Crystal	Case	Theory	Remark	Mixing energy relative to isostructural MoSeTe and MoSTe sheets [meV per atom]
Mo3SeS2Te3	sheet	PET-MAD-S 1.6 (machine-learned potential)	doubtful: the cell and its end members may not have kept one structure	-5.397